Computed values

Formula & Case & Method & Mean adsorption energy per adsorbate (negative if bound) (1.0 per nm²) [eV] & Mean adsorption energy per adsorbate (negative if bound) (3.0 per nm²) [eV] & Mean adsorption energy per adsorbate (negative if bound) (6.0 per nm²) [eV] & Mean adsorption energy per adsorbate (negative if bound) (7.0 per nm²) [eV] & Mean adsorption energy per adsorbate (negative if bound) (7.9 per nm²) [eV] & Mean adsorption energy per adsorbate (negative if bound) (8.9 per nm²) [eV] \\
\hline
adsorbed CH₃ on the (111) surface of rhodium & 1.01 nm² cell & rev-vdW-DF2 & -2.13 & -2.09 & -2.05 & -2.04 & -2.02 & -1.93 \\